crystal, system, method, remark, isotropic component of the ⁶⁹Ga hyperfine coupling tensor [MHz], principal value of A(⁶⁹Ga) with the smallest magnitude [MHz], ⁶⁹Ga hyperfine coupling A_yy (intermediate-magnitude principal value) [MHz], gallium-69 principal hyperfine parameter A of largest magnitude [MHz]
a-InGaZnO4 at a low density of 5.53 g/cm³, "Ga atom (neighbours O at 1.86, 1.86 and 1.89 Å; nearest metal Zn at 3.18 Å; 1.78 Å from the defect) with the most spin in its sphere at an O vacancy (charge +1; the missing O was bonded to 2 In and 1 Ga; nearest metals Ga at 1.8 Å, In at 2.4 Å, In at 3.0 Å, Zn at 3.1 Å and In at 3.4 Å)", DFT-r2SCAN, not checked against measurements; a learned potential made the glass; it may ionize in a larger cell; this method's Ga and In couplings were 30 to 70% too small in two measured radicals; the isotropic part lacks core polarization; this form is never the stable one in HSE06, 2323, 2261, 2264, 2446
Ga-Zn-O in the amorphous phase (Ga:Zn at. ratio 5:1), "Ga atom (neighbours O at 1.82, 1.84, 1.85 and 1.85 Å; nearest metal Ga at 3.09 Å; 3.67 Å from the defect) at an O vacancy holding one H (charge 0; as H on metal; the missing O was bonded to 3 Ga; nearest metals Ga at 1.6 Å, Ga at 1.8 Å, Ga at 2.3 Å, Ga at 3.4 Å and Ga at 3.5 Å)", DFT-r2SCAN, not checked against measurements; a learned potential made the glass; this method's Ga and In couplings were 30 to 70% too small in two measured radicals; the isotropic part lacks core polarization; this form is never the stable one in HSE06, 56.2, 53.6, 53.8, 61.1
amorphous Ga2O3, "Ga atom (neighbours O at 1.89 and 1.92 Å; H at 1.58 Å; nearest metal Ga at 3.03 Å; 1.2 Å from the defect) with the most spin in its sphere at an O vacancy holding one H (charge 0; as H on metal; the missing O was bonded to 2 Ga; nearest metals Ga at 1.2 Å, Ga at 2.2 Å, Ga at 3.2 Å, Ga at 3.5 Å and Ga at 3.5 Å)", LAK on r2SCAN geometries, not checked against measurements; a learned potential made the glass; the isotropic part lacks core polarization; this form is never the stable one in HSE06, 1568, 1462, 1470, 1770